First-principles data

tetragonal sodium lanthanum titanate (NaLaTi2O6) (P4/mmm, No. 123) / SevenNet-l3i5 (machine-learned potential) / enthalpy of formation: -3.04 eV atom⁻¹